First-principles data

| crystal | space group | case | theory | result |
|---|---|---|---|---|
| HfO4Si | I4_1/amd | Cu substitutional on Si | DD-RSH-CAM | nearest-neighbour Cu–O distance, charge state -2 1.85 Å; displacement of Cu from the lattice site in charge state -2 0.03 Å; nearest-neighbour Cu–O distance, charge state -3 1.89 Å; displacement of Cu from the lattice site in charge state -3 0.05 Å |
| alpha-MoO3 | Pnma | Cu interstitial | DFT-HSE06 | nearest-neighbour Cu–O distance, charge state +3 1.90 Å; nearest-neighbour Cu–O distance, charge state +2 1.89 Å; nearest-neighbour Cu–O distance, charge state +1 1.92 Å; nearest-neighbour Cu–O distance, charge state 0 1.88 Å |